Calculated properties

Calculations on gaseous Ti(NMe2)(OH)3⁻ (doublet, anion of: (dimethylamido)trihydroxotitanium) with ωB97X-D3(BJ) yield a largest oxygen–titanium–oxygen bond angle of 115 deg.